1. otherwise clean Si(001)-2×1, reaction SbH* → Sb* + H* (decomposition of an adsorbed fragment; the group's H moves to a surface Si atom that is two bonds from its site) bridging the two atoms of one dimer (Si and Si), 2.36 nm² cell: transition-state theory on RPBE//r2SCAN+rVV10 (remark: r2SCAN+rVV10 missed its lab check on barriers) base-10 logarithm of the barrier-crossing rate constant in s⁻¹ at 400 °C 10.2, base-10 logarithm of the barrier-crossing rate constant in s⁻¹ at 600 °C 10.8, base-10 logarithm of the barrier-crossing rate constant in s⁻¹ at 800 °C 11.2, base-10 logarithm of the barrier-crossing rate constant in s⁻¹ at 1000 °C 11.4